Computed values

HSE predicts that a neutral Hf vacancy (site 1 of 2) in TiHf2NbO8 (space group Cmm2) (24-atom cell) has a DOS within ~0.4 eV of EF of 0.026 states/eV per atom, a near-EF spin polarization of -73.52 %, a net spin magnetic moment per cell of 2 μB and a largest single-site spin moment (m_max) of 0.847 μB.
PET-OMAD-S (machine-learned potential) predicts that the neutral Pt self-interstitial in ScPtGe (scandium platinum germanide) (space group Pnma) (24-site supercell, all Δμ = 0 relative to the elemental phases) has a formation enthalpy of 1.63 eV.
WC gives a (010)-oriented surface of Ba2GaSnAs (barium gallium tin arsenide) (space group P2_1/m) (9.2-Å-thick slab) (remark: doubtful: it includes the strain energy of another functional's geometry) a surface energy per unit area of 0.73 J m⁻².
HSE predicts that a (10-10)-oriented surface of Sc3Ir2Co intermetallic (space group P-3m1) (7.7-Å-thick slab) has a DOS within ~0.2 eV of EF of 0.347 states/eV per atom, a near-EF spin polarization of 8.58 % and a largest single-site spin moment (m_max) of 1.734 μB.
r²SCAN predicts that the neutral Pd vacancy (9-fold site) in CaPd4Al6 intermetallic (space group P-6m2) (33-site supercell, all Δμ = 0 relative to the elemental phases) has a formation enthalpy of 2.60 eV.
HSE gives a Sb substitutional on Bi in Sc4ZrNi2Bi intermetallic (space group Fmmm) (1-in-4 replacement) a DOS within ~0.4 eV of EF of 0.610 states/eV per atom.
AM05 predicts that a (100)-oriented surface of LaNiCuSi2 (lanthanum nickel copper silicide) (space group I-4m2) (4.1-Å-thick slab) (remark: doubtful) has a DOS within ~0.2 eV of EF of 0.635 states/eV per atom.
HSE gives the neutral Na vacancy in NaLi2BiBr6 (sodium lithium bismuth bromide) (space group R3) (40-site supercell, all Δμ = 0 relative to the elemental phases) (remark: doubtful: it includes the strain energy of another functional's geometry) a formation enthalpy of 4.61 eV.
MACE-MPA-0+D3(BJ) (machine-learned potential) gives ordered In0.2Al0.4Ga0.4Sb (space group Imm2) an atomic volume of 29.8 A^3/atom.
PBEsol+SOC gives a (0001)-oriented film of Fe2Co2Ge (iron cobalt germanide) (~12 Å thick, indexed on the ordered crystal's axes, outermost Fe replaced by Ni) a net magnetization of 1.16 μB/atom.
HISS predicts that an isolated sheet of ordered WS1.5Te0.5 (space group P2/m) (number of layers: 2) has a calculated electronic band gap of 1.92 eV.
GGA-PBEsol gives the (100) surface of MgAg3ZnGa (space group P21/m) (22.2 Å film) a DOS within ~0.2 eV of EF of 0.301 states/eV per atom.
GGA-PBEsol predicts that a (010)-oriented surface of Zr5TiZn6 intermetallic (space group Cmmm) (13.8-Å-thick slab) has a DOS within ~0.2 eV of EF of 0.746 states/eV per atom.
GGA-PBEsol gives AgBiOSe (space group P4/nmm) (remark: without LO-TO splitting) a highest optical phonon frequency at Γ of 397 cm⁻¹.
HSE predicts that ordered Ge1.5Si1.5N4 (space group P-6) has a calculated widest DOS gap near the Fermi level EF of 4.866 eV and a calculated energy separation between the highest filled and lowest empty states of 4.866 eV.
LDA gives an isolated sheet of HfSnSe4 (hafnium tin selenide) (space group P2_1/m) (number of layers: 2) a calculated Eg (direct) of 0.919 eV.
SCAN+rVV10 predicts that a (110)-oriented surface of RuPtNi2Al4 intermetallic (space group P4mm) (10.6-Å-thick slab) has a calculated electronic band gap of 0.00 eV.
optB86b-vdW predicts that a (100)-oriented surface of WAlO4 (tungsten aluminum oxide) (space group Cmmm) (15.9-Å-thick slab) (remark: doubtful) has a work function φ of 7.15 eV.
GGA-PBEsol predicts that Li8O2Br3Cl (space group Amm2) has an atomic volume of 14.3 A^3/atom.
HSE predicts that a (100)-oriented film of BaPtGa3 intermetallic (approximately 11 Å thick) has a DOS within ~0.2 eV of EF of 0.515 states/eV per atom.
SOGGA gives the neutral Bi vacancy (site 1 of 2) in a sheet of ordered BiOBr0.5I0.5 (24-site supercell, all Δμ = 0 relative to the elemental phases) (remark: doubtful: it includes the strain energy of another functional's geometry) a formation enthalpy of 6.02 eV.
HSE predicts that the (010) PbSnSTe surface (space group Cm) (10.7-Å-thick slab) has an electron affinity (EA) of 3.81 eV.
GGA-PBEsol gives NiRhF6 (nickel rhodium fluoride) (space group R-3) a DOS within ~0.4 eV of EF of 0.729 states/eV per atom, a near-EF spin polarization of -39.62 % and a largest single-site spin moment (m_max) of 1.744 μB.
WC predicts that ordered CaSn0.5Si0.5O3 (space group C2/m) has a formation energy per atom of -2.67 eV/atom.